Computed values

orthorhombic PtRuP (space group Pnma) by r2SCAN → worst-axis ρ0λ 16.7 ×10⁻¹⁶ Ω m²